Simulation summary

[B3LYP-D4/C-PCM] fourth transition state in the aqueous cleavage of the Si-Ge bond of SiH(OH)2-GeH3 (a cluster model of SiGe) by water, 3 further explicit waters, in pure water, associative path; at this point: H transfer: Si-Ge distance (bond to the leaving group) = 4.172 Å, magnitude of the imaginary frequency = 836 cm-1
[B3LYP-D4/C-PCM] first intermediate in the aqueous oxidation of the Si-Ge bond of SiH2(OH)-Ge(SiH3)3 (a cluster model of SiGe) by H2O2, 3 further explicit waters, etchant at 1 mol/L, multistep oxidation; at this point: adduct: Si-Ge distance (bond to the leaving group) = 2.429 Å
[B3LYP-D4/C-PCM] second transition state for Si–Ge bond breaking in SiGe etching by liquid water (cluster model SiH2(OH)-GeH3), 3 further explicit waters, in pure water, associative path; at this point: Si-Ge breaks: Si-Ge distance (bond to the leaving group) = 2.878 Å, magnitude of the imaginary frequency = 52 cm-1
[B3LYP-D4/C-PCM] second transition state for Si–Ge bond breaking in SiGe etching by liquid water (cluster model SiH(SiH3)2-GeH3), 3 further explicit waters, in pure water, direct path with no adduct; at this point: H transfer: Si-Ge distance (bond to the leaving group) = 3.582 Å, magnitude of the imaginary frequency = 488 cm-1